DFT results

Y$_3$RhAl$_3$Sn$_2$ in P-62m, (10-10) surface, film 18.6 angstroms in thickness
functional: vdW-DF3-opt2
work function Φ: 3.66 eV

Mg3CuAl3Ge2 in P-62m, (10-10) surface, 17.4 Å film
functional: DFT-PBEsol
work function Φ: 3.94 eV

PdAu$_6$In$_2$ in C2/m, (100) surface, film 8.9 angstroms in thickness
functional: r²SCAN+SOC
work function Φ: 4.56 eV

HfAuN, (010) slab, approximately 10 Å thick, indexed in the ordered unit cell, with Ag on the outermost Au sites
functional: optB88-vdW
remark: doubtful
work function Φ: 3.86 eV

Pt$_5$In, (010) slab, ~8 Å thick ({110} of the parent cubic lattice), outermost Pt replaced by Rh
functional: MS-PBEl
remark: doubtful
work function Φ: 4.23 eV

Mo$_3$IrPt$_2$ in P2/m, (100) surface, film 14.6 angstroms in thickness
functional: v2-sregTM
work function Φ: 5.11 eV

Pt$_3$Cu$_2$In in Cmmm, (010) surface, film 18.1 angstroms in thickness
functional: r²SCAN+SOC
work function Φ: 4.79 eV

BaAg$_3$In, (100) slab, approx. thickness 8 Å, Cu instead of the outermost Ag
functional: HSEsol+SOC
work function Φ: 3.30 eV

Y$_3$Ni$_2$Si$_2$ in Immm, (100) surface, film 10.0 angstroms in thickness
functional: DFT-r2SCAN
work function Φ: 3.64 eV

TiPdSi in Pnma, (010) surface, 7.5 Å film
functional: DFT-PBEsol
work function Φ: 4.52 eV

RhCo in P-3m1, (10-10) surface, 4.5 Å film
functional: DFT-HSE06
remark: doubtful: the cells may be in different spin or electronic states, so their differences needn't come from the stated change
work function Φ: 4.54 eV

Sc3Pd2Zn in P4/mmm, (110) surface, 9.3 Å film
functional: DFT-r2SCAN
work function Φ: 3.61 eV